Calculated properties

Task: estimate the r²SCAN+rVV10 result for Rb3HTe (space group Pm-3m, No. 221).
Answer: shear modulus 12 GPa and Young's modulus 28 GPa

Q: What does r2SCAN give for the (10-14) surface of vanadium chromium carbide VCrC2 (space group R-3m, No. 166) (remark: on (10−14), next to C and Cr)?
A: The barrier to splitting gaseous H2 in r2SCAN is 0.46 eV, the barrier to splitting adsorbed H2 in r2SCAN is 0.54 eV, the transition-state energy for splitting H2 in r2SCAN is 0.46 eV and the energy of H2's fragments side by side in r2SCAN is 0.24 eV.